Calculated properties

| compound | space group | system | method | remark | Q with thermal equilibrium vacancies (Mo-rich limit) [eV] | Q with thermal equilibrium vacancies (C-rich limit) [eV] |
|---|---|---|---|---|---|---|
| hexagonal molybdenum monocarbide | No. 187 | vacancy-mediated zinc diffusion, C sublattice, paired with V_C, rich limits at the elemental references or the onset of spontaneous vacancy formation, other compounds not considered | PBEsol on r²SCAN geometries | the same calculation in r2SCAN missed its lab check; diffusion in real samples may be far faster | 3.32 | 3.77 |